Simulation summary

compound & space group & case & method & remark & relaxed interlayer spacing d_1,2 (layers numbered from the top) [Å] & relaxed interlayer spacing d_2,3 (layers numbered from the top) [Å] & relaxed interlayer spacing d_3,4 (layers numbered from the top) [Å] \\
\hline
Ir & Fm-3m & free-standing 0.68 nm thick (110) film, 5 atomic layers & r²SCAN & magnetic here, unlike the bulk, perhaps spuriously & 1.138 & 1.450 & 1.450 \\